Calculated properties

As measured, SiO2 (phase not stated) has a formation enthalpy of -910.7 kJ/mol (298 K). When moganite (SiO₂) (#15) is calculated with r²SCAN, the formation energy is -3.02 eV per atom.
When HoRu₂B₂ (#70) is calculated with r²SCAN, the formation energy is -0.63 eV per atom.
We ran r²SCAN on MoRe₃ (#225) and found that its formation energy is 0.16 eV per atom.
When BaMn2O4 (P21/c) is calculated with r2SCAN+U, the formation energy is -2.38 eV per atom.
We ran r2SCAN+rVV10 on Pd5Te (C2/m) and found that its formation energy is -0.22 eV per atom.
When Au₂Al₃ (#164) is calculated with r²SCAN, the formation energy is -0.36 eV per atom.
When SnV₄O₁₂ (#15) is calculated with r2SCAN+rVV10, the formation energy is -2.37 eV per atom.
When NbVO5 (Cc) is calculated with r²SCAN, the formation energy is -2.70 eV per atom.
When Li₄RhH₄ (#87) is calculated with r²SCAN, the formation energy is -0.46 eV per atom.
Experimentally, Hg2WO4 (phase not stated) has a formation enthalpy of -958 kJ/mol (298 K). We ran r2SCAN+U on Hg₂WO₄ (#15) and found that its formation energy is -1.45 eV per atom.
We ran r²SCAN on NaLiZn3O4 (Cm) and found that its formation energy is -1.67 eV per atom.
When MnFe₆Ga₆ (#71) is calculated with GGA-PBEsol, the formation energy is -0.15 eV per atom.
When Ho₁₀Pb₄C₃ (#139) is calculated with r²SCAN, the formation energy is -0.74 eV per atom.
We ran r²SCAN on Dy₂AlGe (#38) and found that its formation energy is -0.80 eV per atom.
We ran r²SCAN on Fe₅Co₄ (#139) and found that its formation energy is -0.15 eV per atom.
We ran r2SCAN+U on Gd₃CuO₆ (#206) and found that its formation energy is -2.84 eV per atom.
We ran r²SCAN on TlNb₆Se₈ (#147) and found that its formation energy is -0.98 eV per atom.
We ran r²SCAN on Sr₄Bi₂O (#107) and found that its formation energy is -1.71 eV per atom.
When PrAuIn (#189) is calculated with r²SCAN, the formation energy is -0.84 eV per atom.
When BaMn2O3 (Immm) is calculated with r²SCAN, the formation energy is -2.25 eV per atom.
We ran GGA-PBEsol on stannite-type Cu₂HgSnTe₄ and found that its formation energy is -0.11 eV per atom.
When ThAsSe (#129) is calculated with r2SCAN+rVV10, the formation energy is -1.66 eV per atom.
When HfVIr (Cmcm) is calculated with r²SCAN, the formation energy is -0.77 eV per atom.
We ran r²SCAN on Mn₃As (#63) and found that its formation energy is -0.12 eV per atom.
We ran HSE on Mn₃FeS₆ (#6) and found that its formation energy is -0.78 eV per atom.
When ZrPt (Cmcm) is measured, the formation enthalpy is -190 kJ/mol. We ran r²SCAN on beta-ZrPt and found that its formation energy is -0.97 eV per atom.
When TiNb₄Mo₃ (#166) is calculated with GGA-PBEsol, the formation energy is -0.09 eV per atom.
When Pd₆Ag₃As (#12) (spin polarization neglected) is calculated with r²SCAN, the formation energy is -0.16 eV per atom.
When GeSe (Pnma) is measured, the formation enthalpy is -50.3 kJ/mol (298.15 K, fluorine combustion calorimetry). We ran rev-vdW-DF2 on α-GeSe (#62) and found that its formation energy is -0.25 eV per atom.
We ran r²SCAN on Nb₄Cr₂Si₅ (#72) and found that its formation energy is -0.52 eV per atom.
When SrRhO3 (Pnma) is calculated with r²SCAN, the formation energy is -1.84 eV per atom.
When YScO₂(O₂) (#12) is calculated with HSE, the formation energy is -3.02 eV per atom.